Calculated properties

## Si(100)-(2×1), with one OH and one H on each dimer, and every OH on the same side of the row, N atom (in C12H31MoN4; bonded to H, 2 C and Mo; donating an H bond to O) of reacted Mo(NtBu)2(NMe2)2 (turned into C12H31MoN4 (with H from the slab, on O)), coverage 0.42 per nm²
PBEsol ΔSCF on r2SCAN+rVV10 geometries results
remark: not checked against measurements; the surface is metastable, as it has a lower form; other products may be lower
N 1s CLS relative to N bonded to 2 C and one Mo in free bis(tert-butylimido)bis(dimethylamido)molybdenum: 1.21 eV

## amorphous SiO₂ sandwiched between TiN(001) electrodes with 1.7 additional O atoms/nm², N atom (bonded to 6 Ti at 2.06 to 2.19 Å; 2.0 Å from the defect's centre; 4.2 Å into the electrode from the electrode's other outer plane) at interstitial H (3.2 Å into the electrode from the electrode's outer plane) in a stack
LAK ΔSCF on r2SCAN geometries results
remark: atoms' shifts narrowly missed their lab check; one small model of the interface
N 1s core-level shift (CLS) referenced to the same atom in the defect-free cell: -0.20 eV

## Si3N4 on the polar faces of GaN, N atom (bonded to 1 N at 1.61 Å and 3 Si at 1.74 to 1.99 Å; 1.6 Å from the defect's centre; 4.7 Å into the amorphous Si3N4 from the interface at the Ga face (0001) of GaN) at an N dangling bond (backed by two Si) (charge +1; 3.6 Å into the amorphous Si3N4 from the interface at the Ga face (0001) of GaN) in a stack
HSE06 ΔSCF results
remark: atoms' shifts narrowly missed their lab check; one small model of the interface
N 1s core-level shift (CLS) referenced to the same atom in the defect-free cell: 2.85 eV

## clean Pt(111), N atom (bonded to 3 Pt of the surface) of adsorbed atomic N, coverage 0.94 per nm²
r2SCAN ΔSCF on r2SCAN+rVV10 geometries results
remark: not checked against measurements
E_B(N 1s) + Φ(adsorbate-free surface) − E_B(N 1s of N bonded to 3 H in gas-phase NH₃): -2.32 eV
initial-state N 1s binding energy shift (vs. N bound to 3 H in gaseous NH₃, work function of the adsorbate-free surface added): 3.80 eV
final-state (FS) term of the N 1s CLS (ref. N bound to 3 H in NH₃ gas, adsorbate-free surface WF added): -6.12 eV

## clean β-Si₃N₄(0001) surface, N atom (in C11H22HfN3; bonded to 2 C and Hf, and to Si of the surface; one of 2 alike) of reacted HfCp(NMe2)3 (split into C11H22HfN3 (on N and Si) and H (on N)), coverage 0.67 per nm²
PBEsol ΔSCF on r2SCAN+rVV10 geometries results
remark: not checked against measurements; the surface is metastable, as it has a lower form; other products may be lower
core-level N 1s binding-energy shift relative to N bonded to 2 C and Hf in gaseous HfCp(NMe2)3, a mean over 3 such atoms: 1.71 eV

## Al₂O₃ on (0001) Al₀.₂₅Ga₀.₇₅N, N atom (bonded to 2 Al at 1.92 to 1.99 Å and 2 Ga at 1.94 to 1.96 Å; 3.2 Å from the defect's centre; 0.8 Å into the Al0.25Ga0.75N from the interface at the N face (000-1) of Al0.25Ga0.75N) at an N dangling bond (backed by three Ga) with O in place of the N (charge 0; 1.2 Å into the Al0.25Ga0.75N from the interface at the N face (000-1) of Al0.25Ga0.75N) in a stack
r2SCAN ΔSCF on HSE06 geometries results
remark: atoms' shifts narrowly missed their lab check; one small model of the interface; the glass has partly ordered
N 1s core-level shift (CLS) referenced to the same atom in the defect-free cell: 0.09 eV

## bare wurtzite ZnO(10-10), N atom (in C4H13N2Si; bonded to 2 C and Si, and to Zn of the surface) of the adsorbed product of the step SiH(NMe2)3 → SiH(NMe2)2* + NMe2*, coverage 0.75 per nm²
r2SCAN ΔSCF on r2SCAN+rVV10 geometries results
remark: not checked against measurements; the product may have lower forms
N 1s XPS chemical shift vs. gas-phase SiH[N(CH3)2]3 (N bonded to 2 C and Si): 1.28 eV
initial-state N 1s binding-energy shift vs. N bound to 2 C and Si in gas-phase tris(dimethylamino)silane (TDMAS): 2.66 eV
screening contribution to the N 1s binding-energy shift relative to N bonded to 2 C and Si in tris(dimethylamino)silane vapour: -1.38 eV

## amorphous InGaZnO₄ with 6.9 OH groups/nm², N atom (in C2H7GaNO; bonded to 2 C and Ga, and to Ga of the surface) of the adsorbed product of the step O-Ga(NMe2)2* + H2O → O-Ga(NMe2)(OH)* + HNMe2 (earlier: Ga(NMe2)3 monomer binds at O-H and loses NMe2 as HNMe2), coverage 0.86 per nm²
r2SCAN ΔSCF on r2SCAN+rVV10 geometries results
remark: not checked against measurements; one small patch, and a learned potential made the glass; the surface is metastable, as it has a lower form; the product may have lower forms
core-level N 1s binding-energy shift (relative to N bonded to 2 C and Ga in gaseous Ga(NMe2)3): 0.48 eV
initial-state part of the N 1s shift (relative to N bonded to 2 C and Ga in gaseous Ga(NMe2)3): 1.49 eV
final-state (screening) part of the N 1s shift (relative to N bonded to 2 C and Ga in gaseous Ga(NMe2)3): -1.01 eV

## amorphous HfO₂ with 6.7 OH groups/nm², N atom (in C7H11HfN; bonded to 2 C and Hf, and to Hf of the surface) of the adsorbed product of the step O-H* + O-Hf(C5H5)(NMe2)2* → (O)2Hf(C5H5)(NMe2)* + HNMe2 (earlier: HfCp(NMe2)3 binds at O-H and loses NMe2 as HNMe2), coverage 0.84 per nm²
HSE06 ΔSCF on r2SCAN+rVV10 geometries results
remark: not checked against measurements; one small patch, and a learned potential made the glass; the product may have lower forms
core-level N 1s binding-energy shift relative to N bonded to 2 C and Hf in gaseous HfCp(NMe2)3, a mean over 3 such atoms: -0.29 eV

## amorphous Al₂O₃ with 7.2 OH groups/nm², N atom (bonded to 2 C and Zr) of intact adsorbed ZrCp(NMe2)3, coverage 0.45 per nm²
r2SCAN ΔSCF on r2SCAN+rVV10 geometries results
remark: not checked against measurements; one small patch, and a learned potential made the glass; the surface is metastable, as it has a lower form; at best metastable, as a reacted form is lower; a bond of the surface opens
ΔE_B(N 1s) referenced to the mean of 3 N atoms bonded to 2 C and Zr in gas-phase CpZr(NMe2)3: 0.67 eV
initial-state part of the N 1s shift (relative to N bonded to 2 C and Zr in gaseous ZrCp(NMe2)3, a mean over 3 such atoms): 1.35 eV
final-state (screening) part of the N 1s shift (relative to N bonded to 2 C and Zr in gaseous ZrCp(NMe2)3, a mean over 3 such atoms): -0.68 eV

## hydroxylated α-cristobalite SiO₂(101) (single silanols, 4.9 OH/nm²), N atom (in C4H11GaN2; bonded to 2 C and Ga; accepting an H bond from O; one of 2 alike) of the adsorbed product of the step O-Ga(NMe2)2* + H → O-Ga(NMe2)(NMeCH2)* + H2 (earlier: Ga(NMe2)3 monomer binds at O-H and loses NMe2 as HNMe2), coverage 0.61 per nm²
PBEsol ΔSCF on r2SCAN+rVV10 geometries results
remark: not checked against measurements; the product may have lower forms
core-level N 1s binding-energy shift (relative to N bonded to 2 C and Ga in gaseous Ga(NMe2)3): 0.76 eV

## (-111)-oriented monoclinic ZrO₂ after surface hydroxylation (4.5 × 10¹⁴ OH/cm² in bridging sites), N atom (in C11H24HfN3; bonded to 2 C and Hf; N-C 1.44 to 1.45 Å, N-Hf 2.04 Å) of reacted HfCp(NMe2)3 (turned into C11H24HfN3 (with H from the slab, on O)), coverage 0.75 per nm²
PBEsol ΔSCF on r2SCAN+rVV10 geometries results
remark: not checked against measurements; other products may be lower
core-level N 1s binding-energy shift relative to N bonded to 2 C and Hf in gaseous HfCp(NMe2)3, a mean over 3 such atoms: -0.45 eV

## commensurately strained Al₀.₂₅Ga₀.₇₅N on (0001) GaN, N atom (bonded to 1 Al at 1.89 Å and 3 Ga at 1.93 to 1.98 Å; 3.2 Å from the defect's centre; 1.0 Å into the Al0.25Ga0.75N from the interface at the Ga face (0001) of GaN) at an N vacancy (charge -1; 1.0 Å into the Al0.25Ga0.75N from the interface at the Ga face (0001) of GaN) in a stack
PBEsol ΔSCF on HSE06 geometries results
remark: atoms' shifts narrowly missed their lab check; one small model of the interface; the alloy is an ordered stand-in; includes this model's interface dipole
N 1s core-level shift relative to the mean binding energy inside defect-free GaN: -0.61 eV
initial-state (IS) core-level shift ΔE_IS of N 1s, with the mean binding energy inside the defect-free GaN taken as zero: -0.59 eV
N 1s final-state shift vs. the average peak position in the interior of the pristine GaN: -0.02 eV

## clean Ta(110), N atom (bonded to 2 C, and to 2 Ta of the surface) of intact adsorbed pyridine, coverage 0.81 per nm²
r2SCAN ΔSCF on r2SCAN+rVV10 geometries results
remark: not checked against measurements
core-level N 1s binding-energy shift (relative to N bonded to 2 C in gaseous pyridine, after adding the adsorbate-free surface's work function): -1.09 eV
initial-state part of the N 1s shift (relative to N bonded to 2 C in gaseous pyridine, after adding the adsorbate-free surface's work function): 2.14 eV
final-state (screening) part of the N 1s shift (relative to N bonded to 2 C in gaseous pyridine, after adding the adsorbate-free surface's work function): -3.23 eV

## c-boron nitride, pair made of boron-site carbon and hydrogen in an interstitial position, charge -2, atom: N with 1 C at 1.47 Å and 3 B at 1.51 to 1.62 Å, 1.5 Å from the defect
PBEsol ΔSCF on r2SCAN geometries results
remark: such values missed their lab check
N 1s core-level binding energy shift from the defect-free crystal: -0.68 eV

## hexagonal gallium nitride, pair made of gallium-site tin and gallium-site zinc, charge 0, atom: N with 2 Ga at 1.93 Å, 1 Sn at 2.02 Å and 1 Zn at 2.04 Å, 2.0 Å from the defect
PBEsol ΔSCF on r2SCAN geometries results
remark: such values missed their lab check
N 1s core-level binding energy shift from the defect-free crystal: -0.07 eV